r2SCAN+D3(BJ)-ATM gives the (100) surface of Sc2Ru3In [Cmmm] (4.4 Å film) a calculated band gap of 0.0 eV.
HSE06 predicts that monoclinic HfTlS$_2$F (010) [P2$_1$/m] (d$_{slab}$ = 12.7 Å) has a calculated band gap of 2.2 eV.
PBEsol gives Mg4Zn3Cd3Se8Te2 [Cm] a calculated band gap of 0.6 eV.
LDA predicts that rhombohedral Al$_5$Ag$_2$Ni (11$\bar{2}$0) [R3m] (d$_{slab}$ = 4.3 Å) has a calculated band gap of 0.0 eV.
LDA gives hexagonal Ti$_4$SiC$_2$As (11$\bar{2}$0) [P$\bar{6}$m2] (d$_{slab}$ = 7.7 Å) a calculated band gap of 0.0 eV.
HSE06 predicts that tetragonal Al$_4$Pd$_5$Mg (110) [P4/mmm] (d$_{slab}$ = 8.6 Å) has a calculated band gap of 0.0 eV.
RS-DDH gives monoclinic Bi$_2$In$_3$SbS$_6$ [Cm] a calculated band gap of 1.2 eV.
WC gives the (110) surface of PtGe2 [Pnnm] (12.7 Å film) a calculated band gap of 0.0 eV. In experiments on bulk PtGe2 (Pnnm), the band gap is 0 eV (metallic, no gap).